At the r2SCAN+rVV10 level, a (010) slab of La5Sb4Te (No. 71) shows an electron work function of 3.4 eV.